Simulation summary

compound  symmetry  case  functional  result
LaRh<sub>2</sub>SnGe  P4/nmm  (001) slab, a half layer of La termination above Ge and, on the other side, a half layer of La termination above Rh  r²SCAN  average surface energy 1.48 J/m^2; mean direction-averaged surface stress (tensile positive) 1.1 N/m
Ca<sub>2</sub>Rh<sub>4</sub>ZnGa<sub>3</sub>  P-4m2  (101) slab, 1.5 Ca (out of 2 Ca) termination above RhGa and, on the other side, 0.5 Ca (out of 2 Ca) termination above RhZn  r²SCAN  average surface energy 1.41 J/m^2; mean direction-averaged surface stress (tensile positive) 1.0 N/m
Cs<sub>3</sub>U<sub>2</sub>O<sub>6</sub>(PO<sub>4</sub>)  C2/c  (100) slab, O termination above Cs and, on the other side, O termination above O, O and CsUP  r²SCAN  average surface energy 0.47 J/m^2; E<sub>SS</sub> − E<sub>V</sub> (filled surface states) 0.48 eV; mean direction-averaged surface stress (tensile positive) 0.5 N/m
Y<sub>3</sub>ScAl<sub>8</sub>  R3m  (01-12) slab, 6 Al termination above 2 Y and, on the other side, YSc termination above 2 Al  r²SCAN  average surface energy 1.38 J/m^2; mean direction-averaged surface stress (tensile positive) 1.2 N/m
Zr<sub>5</sub>ZnSb<sub>3</sub>  P6<sub>3</sub>/mcm  (0001) slab, Zr<sub>2</sub>Zn termination above Zr<sub>3</sub>Sb<sub>3</sub> and, on the other side, Zr<sub>3</sub>Sb<sub>3</sub> termination above Zr<sub>2</sub>Zn  r²SCAN  average surface energy 1.53 J/m^2; mean direction-averaged surface stress (tensile positive) 1.8 N/m
Y<sub>3</sub>NiAl<sub>3</sub>Ge<sub>2</sub>  P-62m  (0001) slab, Al<sub>3</sub>Ge<sub>2</sub> termination above Y<sub>3</sub>Ni and, on the other side, Y<sub>3</sub>Ni termination above Al<sub>3</sub>Ge<sub>2</sub>  r²SCAN  average surface energy 1.78 J/m^2; mean direction-averaged surface stress (tensile positive) 2.3 N/m
CoCu<sub>3</sub>Al<sub>4</sub>  P4/mmm  (100) slab, Al (out of 4 Al) termination above CoCu<sub>3</sub> and, on the other side, 3 Al (out of 4 Al) termination above CoCu<sub>3</sub>  r²SCAN  average surface energy 1.90 J/m^2; mean direction-averaged surface stress (tensile positive) 2.8 N/m
CoMn<sub>4</sub>O<sub>8</sub>  C2/m  (110) slab, O termination above O and CoMn<sub>2</sub> and, on the other side, 2 O termination above 2 Mn  r²SCAN  average surface energy 1.31 J/m^2; mean direction-averaged surface stress (tensile positive) 1.9 N/m
LaNiIn  P-62m  (11-21) slab, 2 Ni termination above 2 La and, on the other side, NiIn termination above La  r²SCAN  average surface energy 0.97 J/m^2; mean direction-averaged surface stress (tensile positive) 1.0 N/m
ScGa<sub>3</sub>N<sub>4</sub>  Cm  (001) slab, Ga termination above N  r²SCAN  average surface energy 2.37 J/m^2; mean direction-averaged surface stress (tensile positive) -0.3 N/m
Zr4GaSi  I422  (110) surface, ending in 2 Zr over Zr and, on the other side, ending in Zr over GaSi  r²SCAN  average surface energy 2.16 J/m^2; mean direction-averaged surface stress (tensile positive) 1.7 N/m
Y2MnCoSi2C  Cm  (100) surface, ending in Y over C, Y and Si and, on the other side, ending in Si over Co  r²SCAN  average surface energy 1.95 J/m^2; mean direction-averaged surface stress (tensile positive) 0.8 N/m
Co<sub>2</sub>GaAl  Fm-3m  (111) slab, a half layer of Co termination above Al and, on the other side, a half layer of Co termination above Ga  r²SCAN  average surface energy 2.23 J/m^2; mean direction-averaged surface stress (tensile positive) 2.9 N/m
Heusler Cu<sub>2</sub>TiAl  -  (111) slab, a half layer of Cu termination above Ti and, on the other side, a half layer of Cu termination above Al  r²SCAN  average surface energy 2.10 J/m^2; mean direction-averaged surface stress (tensile positive) 1.8 N/m
NaVS<sub>2</sub>  R3m  (0001) slab, a half layer of Na termination above S  r²SCAN  average surface energy 0.74 J/m^2; mean direction-averaged surface stress (tensile positive) -0.3 N/m
Sc8As4S3  C2/m  (010) surface, ending in Sc4As2S2 over Sc4As2S and, on the other side, ending in Sc4As2S over Sc4As2S2  r²SCAN  average surface energy 0.69 J/m^2; mean direction-averaged surface stress (tensile positive) 1.7 N/m
Cu2ZnGeTeS3  Cm  (010) surface, ending in Cu over S and, on the other side, ending in ZnGeTeS over Cu  r²SCAN  average surface energy 0.47 J/m^2; mean direction-averaged surface stress (tensile positive) 0.3 N/m
LaNiRuB<sub>2</sub>  I-4m2  (101) slab, B termination above Ru and, on the other side, B termination above Ni  r²SCAN  average surface energy 2.05 J/m^2; mean direction-averaged surface stress (tensile positive) 0.8 N/m
C15 HfFe<sub>2</sub>  -  (111) slab, a half layer of Hf termination above Fe and, on the other side, a half layer of Hf termination above 3 Fe  r²SCAN  average surface energy 2.78 J/m^2; mean direction-averaged surface stress (tensile positive) 2.1 N/m
SrMg<sub>4</sub>Ag<sub>2</sub>  P4<sub>2</sub>/mnm  (110) slab, a half layer of Mg termination above Mg<sub>2</sub>Ag and, on the other side, a half layer of Mg termination above Sr<sub>2</sub>Ag<sub>2</sub>  r²SCAN  average surface energy 0.84 J/m^2; mean direction-averaged surface stress (tensile positive) 0.5 N/m
ZrCuGa<sub>2</sub>  P4/mmm  (100) slab, CuGa termination above ZrGa and, on the other side, ZrGa termination above CuGa  r²SCAN  average surface energy 1.64 J/m^2; mean direction-averaged surface stress (tensile positive) 1.6 N/m
Ag2CuAsS4  I-4  (110) surface, ending in S over AgAs and, on the other side, ending in S over AgCu  r²SCAN  average surface energy 0.43 J/m^2; mean direction-averaged surface stress (tensile positive) 0.6 N/m
Ti3Rh2In3  P-62m  (0001) surface, ending in Rh2In3 over 3 Ti and, on the other side, ending in 3 Ti over Rh2In3  r²SCAN  average surface energy 1.76 J/m^2; mean direction-averaged surface stress (tensile positive) 0.5 N/m
C14 MoBe<sub>2</sub>  P6<sub>3</sub>/mmc  (10-11) slab, Mo termination above 2 Be and, on the other side, MoBe termination above Be  r²SCAN  average surface energy 3.35 J/m^2; mean direction-averaged surface stress (tensile positive) 2.3 N/m